Simulation summary

Within SevenNet-l3i5 (machine-learned potential), orthorhombic Li2ZnSiS4 (space group Pmn21) is found to have a volume of 19.8 Å³ per atom.
Within PET-MAD-S 1.6+D3(BJ) (machine-learned potential), hexagonal LaHBrI (space group P63mc) is found to have a shear modulus (Hill average) of 14.23 GPa, a Young's modulus (Hill average) of 35.31 GPa, an elastic constant C11 of 71.42 GPa, an elastic constant C12 of 18.15 GPa, an elastic constant C13 of 7.30 GPa and an elastic constant C33 of 25.19 GPa.
monoclinic ZrHf2N2 (space group C2/m) was studied in r2SCAN meta-GGA, where its lattice constant a equals 5.597 Å, its lattice constant b equals 3.230 Å, its lattice constant c equals 8.005 Å, its density equals 11.24 g/cm³, its mean distance to the nearest neighbour equals 2.273 Å and its mean distance from Zr to its 6 nearest neighbours equals 2.291 Å.
Sc2GeTe (space group R3m) was studied in HSE06 hybrid DFT, where its calculated band gap equals 0.00 eV.
hexagonal Ti5In (space group P-6m2) (at 10 GPa) was studied in DFT (PBEsol) (remark: without LO-TO splitting), where its top optical phonon equals 295 cm⁻¹.
CsK2Rb2F5 (space group C2/m) (-3% uniaxial strain along [001]) was studied in r2SCAN+D3(BJ)-ATM, where its volume equals 21.4 Å³ per atom.
MgPbHgSnTe4 (space group P2/m) was studied in SG4, where its density of states within about 0.2 eV of the Fermi level equals 0.244 states/eV per atom.
Within DFT (PBEsol), monoclinic SnHgPb2Se4 (space group P2/m) is found to have an elastic Debye temperature of 169.1 K.
Within MACE-MPA-0 (machine-learned potential), tetragonal PdMoTa4 (space group P4/mmm) is found to have a shear modulus (Hill average) of 62.19 GPa, a Young's modulus (Hill average) of 170.9 GPa, an elastic constant C11 of 317.0 GPa, an elastic constant C12 of 183.2 GPa, an elastic constant C13 of 189.7 GPa and an elastic constant C33 of 279.9 GPa.
Within rVV10, trigonal Mo3NbS2Se6 (space group P3m1) is found to have a density of states within about 0.4 eV of the Fermi level of 0.235 states/eV per atom, a shear modulus (Hill average) of 28.62 GPa, a Young's modulus (Hill average) of 72.32 GPa, an elastic constant C11 of 160.7 GPa, an elastic constant C12 of 47.13 GPa and an elastic constant C13 of 13.84 GPa.
TaAsO5 (space group P4/nmm) (-3.6% uniaxial strain along [110]) was studied in r2SCAN+rVV10, where its volume equals 12.5 Å³ per atom.
AlTi2N MAX phase (shear strain of +1.12% between the [0001] and [11-20] directions) was studied in PBEsol+DMFT, where its largest lasting moment of a d shell in the paramagnet equals 0.075 μB, its largest instantaneous moment of a d shell equals 1.553 μB and its mass enhancement of the quasiparticles equals 1.164.
Within DFT (PBEsol), chalcopyrite BeCN2 (space group I-42d) is found to have a volume of 6.1 Å³ per atom.
rhombohedral SnLa2SrO6 (space group R3) was studied in r2SCAN+D3(BJ), where its hole mass (harmonic mean over directions) equals 1.637 m_e.
Within HISS, CaCrOSe (space group Pmn21) (on the lattice of CaCrOS) is found to have a largest spin moment on one atom of 3.043 μB.
trigonal AsSCl (space group P3m1) was studied in rev-vdW-DF2, where its elastic constant C13 equals 12.17 GPa, its elastic constant C33 equals 32.39 GPa, its elastic constant C44 equals 10.49 GPa and its Poisson's ratio (Hill average) equals 0.262.
triclinic Nb2Ta2As5P3 (space group P1) was studied in DFT (PBEsol), where its shear modulus (Hill average) equals 105.3 GPa, its Young's modulus (Hill average) equals 256.5 GPa, its highest zone-centre vibration of the computed cell equals 359.9 cm⁻¹, its energy of mixing from TaNbAs4 and TaNbP4 in the Cm structure equals 20.82 meV/atom, its Poisson's ratio (Hill average) equals 0.218 and its longitudinal speed of sound in a polycrystal equals 5.929 km/s.
chalcopyrite CuInS2 (space group I-42d) (+3% biaxial strain in the (001) plane) was studied in HSE06 hybrid DFT, where its calculated smallest direct gap equals 1.108 eV. As measured, unstrained CuInS2 (chalcopyrite, I-42d) has a band gap of 1.5 eV (298 K).
Within TPSS, cubic Zn7Pd (space group Fm-3m) is found to have an energy of formation of -0.17 eV per atom.
Within HSE06 hybrid DFT, rhombohedral Zr2CdN (space group R-3m) is found to have a calculated band gap of 0.00 eV.
rhombohedral Cu3InO2 (space group R-3m) (at 5 GPa) was studied in HSE12s+SOC, where its density of states within about 0.2 eV of the Fermi level equals 0.061 states/eV per atom.
Within HSE06 hybrid DFT, trigonal Mo2Ta2CN (space group P-3m1) is found to have a lowest optical phonon at the zone centre (negative if imaginary) of 61.92 cm⁻¹.
Within HSE06 hybrid DFT, tetragonal CuCoY2C (space group P4/mmm) (remark: without LO-TO splitting) is found to have a top optical phonon of 782 cm⁻¹.
Within r2SCAN meta-GGA, cubic SnW3 (space group Pm-3n) is found to have a volume of 16.7 Å³ per atom.